DFT results

## bare Si(111), with adatoms and rest atoms (2×2), surface Si atom (bonded to 3 Si, and to Cl of the adsorbate; 0.2 Å above the adsorbate-free surface's top heavy atom) beside reacted HCl (split into Cl (on Si) and H (on Si)), coverage 0.65 per nm²
r²SCAN on r²SCAN+rVV10 geometries results
remark: the real surface's full reconstruction is left out; other products may be lower
Bader charge of Si (ground state): 0.73 e
Bader charge of Si (with the core hole, counting its charge): -0.19 e

## pristine hexagonal La2O3(0001), Si atom (in Cl2HSi; bonded to H and 2 Cl, and to O of the surface) of reacted SiHCl3 (split into Cl2HSi (on La and O) and Cl (on La)), surface concentration Γ = 0.83 nm⁻²
r²SCAN on r²SCAN+rVV10 geometries results
remark: other products may be lower; a little less sure, as it converged slowly
Bader charge of Si (with the core hole, counting its charge): 2.47 e
adsorbate's gain of Bader electrons with the core hole (which overstates the charge transfer): 0.31

## clean (0001) surface of β-Si3N4, surface Si atom (bonded to 3 N, and to O of the adsorbate; 0.2 Å below the adsorbate-free surface's top heavy atom; one of 2 alike) beside reacted hexafluoroacetylacetone (enol) (split into C5HF6O2 (on N and Si) and H (on N)), surface concentration Γ = 0.67 nm⁻²
r²SCAN on r²SCAN+rVV10 geometries results
remark: the surface is metastable, as it has a lower form; other products may be lower
Bader charge of Si (ground state): 3.12 e
Bader charge of Si (with the core hole, counting its charge): 3.15 e
range of the initial-state Si 2p3/2 shifts over the like atoms (highest less lowest): 0.16 eV